Computed values

With rev-vdW-DF2//r²SCAN+rVV10, we obtain for NH2 adsorbed on GaN(0001), with three Cl for every four top Ga atoms (coverage 0.95 per nm², intact) (remark: not checked against measurements; distant slab atoms move, so it may depend on the cell's size; the slab has an unscreened polarization field) an adsorbate binding energy Eb (more negative = stronger binding) of -1.56 eV.